amorphous SiO2 with 4.1 OH per nm², etch step (*O)Si(OH)3 + H2O(g) → *OH + Si(OH)4(g) (H2O breaking the last Si-O back bond, with a neighbouring group of the surface as the proton's relay; once the site has reacted with 1 H2O), at a site where one Si atom starts bonded to O at 1.61, O at 1.62, O at 1.63, O at 1.64 Å, 1.45 nm² cell | ωB97M-V//r2SCAN+rVV10 with a CCSD(T) cluster correction (remark: not checked against measurements; one patch of a glass that a learned potential made; one site of one small amorphous model; the surface is metastable, as it has a lower form) | adsorption energy before reaction (negative if bound) -0.70 eV
Ge(110) with every top Ge atom bearing a single F, etch step Cl2(g) → Cl (on its neighbour Ge) + Cl (on the site's own Ge), with the surface's Ge-Ge (the named bond) parted (the first reaction of Cl2 near the Ge-Ge chain bond of (*Ge)(*GeF)GeF2; once the site has reacted with 1 F2), A = 1.36 nm² per surface cell | rev-vdW-DF2//r2SCAN+rVV10 (remark: not checked against measurements) | adsorption energy before reaction (negative if bound) -0.29 eV | reaction energy (from the separated reactants to the product) -2.08 eV
fluorine-terminated m-HfO$_2$(-111) with a F surface density of 18.3 nm⁻², ligand transfer F* + TiCl4 → Cl* + TiFCl3, which hands Cl to a top Hf atom (originally bonded to 5 F and 3 O; already with 2 Cl in place of as many F; already 2.8 Å from its original site), A = 1.31 nm² per surface cell | rev-vdW-DF2//r2SCAN+rVV10 (remark: not checked against measurements; a ligand has nearly transferred in the adsorbed state; the starting surface has a lower form; the surface is metastable, as it has a lower form) | adsorption energy before reaction (negative if bound) -0.71 eV
Si(100)-2×1 fully terminated by H–Si–Si–H dimers, reaction Si-H* + Pt(acac)2 → Si-Pt(acac)* + Hacac (ligand exchange on a hydrogen-ended surface), lateral cell size 1.18 nm² | rev-vdW-DF2//r2SCAN+rVV10 (remark: not checked against measurements) | adsorption energy before reaction (negative if bound) -0.78 eV | reaction energy (from the separated reactants to the separated products) -0.83 eV | reaction energy (from the separated reactants to the adsorbed products, before desorption) -0.87 eV | desorption energy of the gaseous product 0.04 eV